* a free-standing (-111) film of 6 cation layers cut from monoclinic (P21/c) ZrO2, with 2 H2O taken up on each face, doped with 2 La for Zr and 1 O vacancy per 44 Å² cell, dopants in the second cation layer: LDA on r2SCAN+rVV10 geometries (remark: not checked against measurements) ΔE_sol(La) (hex. La2O3 in, monoclinic ZrO2 out) 0.462 eV per La